Calculated properties

crystal, space group, case, functional, remark, result, experiment
Sb2SSeI2, Pmn21, "Si substituting for Sb (3-fold site), 1 in 8", PBE+D3(BJ), -, lattice constant a 4.039 Å; lattice constant b 8.565 Å; lattice constant c 10.28 Å; mean distance from the doped site to its 3 nearest neighbours 2.287 Å; change in volume per atom -0.600 %, -
TaNbWRu9, P3m1, -, PET-OMat-S (machine-learned potential), -, volume 14.7 Å³ per atom, -
Ni3PdGe2Si2, Pm, -, PET-OMat-S (machine-learned potential), -, bulk modulus 142 GPa, -
C40 tantalum disilicide (0001) surface, -, 4.4-Å-thick slab, GGA-PBE, -, surface energy 2.15 J/m², -
ZnHgIn4S8, F-43m, -, PBE+D3(BJ), -, computed band gap 0.95 eV, -
layered hexagonal aluminium nitride, -, -, r²SCAN, -, lattice constant a 3.292 Å; lattice constant c 4.127 Å; density 3.515 g/cm³; mean distance to the nearest neighbour 1.901 Å; shortest distance between two atoms 1.901 Å, "AlN (point group 6mm, P63mc): density = 3.26 g/cm³"
W2Mo2Se7Te, Cm, "Bi substituting for Te, 1 in 4", GGA-PBEsol, "doubtful: the moment doesn't fit the electron count, so bands are partly filled on this k-mesh", net spin moment of the cell 0.742 μB; largest spin moment on one atom 0.157 μB, -
ordered Mg0.5Zn0.5O (10-10) surface, R-3m, 5.3-Å-thick slab, DFT-LDA, -, electron affinity 4.34 eV, -
lead zirconate titanate 50/50 (Pb2ZrTiO6), I4mm, "Br-for-O substitution (site 2 of 3), substituted fraction x = 1/18", GGA-PBEsol, doubtful: the result may have an error that comes from the set-up or the analysis, mean distance from the doped site to its 2 nearest neighbours 2.844 Å, -
HfNbS4, P-3m1, "Ta substituting for Nb, 1 in 4", DFT-LDA, -, density of states within about 0.4 eV of the Fermi level 0.344 states/eV per atom, -
RuNiAl4, R-3m, "Pd-for-Ru substitution, substituted fraction x = 1/4", LAK, doubtful: it includes the strain energy of another functional's geometry, substitution energy -0.64 eV, -
ordered MgS0.25Se0.75 (11-20) surface, R3m, 6.2-Å-thick slab, PET-OMat-S (machine-learned potential), -, surface energy 0.48 J/m², -
MgGeO3, C2/m, "In substituting for Ge, 25% In", PBE+D3(BJ), -, net spin moment of the cell 1 μB; largest spin moment on one atom 0.349 μB, -
HfSnSiGeO8, Cm, -, DFT-LDA, doubtful: it includes the strain energy of another functional's geometry, energy of mixing from HfSnGe2O8 and HfSnSi2O8 in the Cm structure 4.313 meV/atom, -
B3As2Sb, P3m1, "(11-20) surface, 7.0 Å film", HSEsol, -, computed band gap 1.05 eV, -
ordered Mg0.5Zn0.5Se (10-10) surface, R-3m, 7.7-Å-thick slab, revPBE+D3(BJ), -, electron affinity 4.37 eV, -